{"compound": "cubic In2O3", "system": "Mo_In–F_i pair, charge +1, spin 1/2, on the In site with 6 O at a mean 2.19 Å, about C1 symmetry, nucleus: In with 6 O at 2.16 to 2.25 Å, 3.42 Å from the atom with the most spin", "method": "PBEsol on HSE06 geometries", "¹¹⁵In nuclear quadrupole coupling constant [MHz]": 164, "spin density integrated over the atom's Voronoi cell [electrons]": 0.011}